Computed values

According to optB86b-vdW, BaSr2As2S6 (space group Cc) (no spin) has a density of 3.85 g/cm³.
According to r2SCAN, Ru5Si (space group P-62m) has a volume of 13.3 Å³/atom.
At the r2SCAN level, K2BaP4 (space group Cmcm) (no spin) shows an energy of formation of -0.62 eV/atom.
At the r²SCAN+rVV10 level, the (110) surface of zinc-blende InAs (space group F-43m) shows an ionization energy of 5.10 eV. In experiments on it, the ionisation energy is 5.37 eV (single crystal, (110) face, 1x1 surface).